cubic TaRuCoGa (space group F-43m, #216)
functional: r²SCAN
remark: without LO-TO splitting
ω_max(Γ): 217 cm⁻¹

Zr2Co2Sn (space group Cmmm)
functional: PET-OMat-S (machine-learned potential)
remark: without LO-TO splitting
ω_max(Γ): 225 cm⁻¹

monoclinic CuBiO3 (space group P21/c, #14)
functional: MACE-MPA-0 (machine-learned potential)
remark: without LO-TO splitting
ω_max(Γ): 561 cm⁻¹

cubic Ti3Ru (space group Fm-3m, #225)
functional: PET-OMat-S (machine-learned potential)
remark: without LO-TO splitting
ω_max(Γ): 236 cm⁻¹

trigonal Hf3ZrBi2As2 (space group P3m1, #156)
functional: GGA-PBEsol
remark: without LO-TO splitting
ω_max(Γ): 261 cm⁻¹

orthorhombic Hf6CN5 (space group Cmmm, #65)
functional: GGA-PBEsol
remark: without LO-TO splitting
ω_max(Γ): 608 cm⁻¹

cubic CaLaCuGa (space group F-43m, #216)
functional: GGA-PBEsol
remark: without LO-TO splitting
ω_max(Γ): 179 cm⁻¹

monoclinic Ba4PtP (space group C2/c, #15)
functional: GGA-PBEsol
remark: without LO-TO splitting
ω_max(Γ): 210 cm⁻¹